DFT results

HgI2Pb2S2 (#12) / r2SCAN+rVV10 / valence-band separation Ev1 − Ev2: 0.07 eV
BaO3Ti (#20) / r²SCAN / valence-band separation Ev1 − Ev2: 0.00 eV
CdH6IrNa (#216) / r²SCAN / valence-band separation Ev1 − Ev2: 0.00 eV
Mg2O4Si (#36) / r²SCAN / valence-band separation Ev1 − Ev2: 0.00 eV
Ga2S2Se2Zn (#5) / r²SCAN / valence-band separation Ev1 − Ev2: 0.08 eV
HI2Sr (#12) / r2SCAN+rVV10 / valence-band separation Ev1 − Ev2: 0.22 eV
NaAlAs2O7 (P21/c) / r²SCAN / valence-band separation Ev1 − Ev2: 0.00 eV
CaLaCuS3 (Pnma) / r²SCAN / valence-band separation Ev1 − Ev2: 0.00 eV
La2O4Pt (#64) / r²SCAN / valence-band separation Ev1 − Ev2: 0.00 eV
Tl2TiO3 (Pnma) / r²SCAN / valence-band separation Ev1 − Ev2: 0.00 eV
C6H6N2O2 (#14) / r2SCAN+rVV10 / valence-band separation Ev1 − Ev2: 0.00 eV
ordered Mg0.5Zn0.5Se (#156) / r²SCAN / valence-band separation Ev1 − Ev2: 0.00 eV
Ba3O9Pd2Th (#164) / r²SCAN / valence-band separation Ev1 − Ev2: 0.00 eV
Na4WO5 (P-1) / r²SCAN / valence-band separation Ev1 − Ev2: 0.00 eV
F7KTl2Zn2 (#139) / r²SCAN / valence-band separation Ev1 − Ev2: 0.00 eV
As2K2OSc2 (#139) / r²SCAN / valence-band separation Ev1 − Ev2: 0.25 eV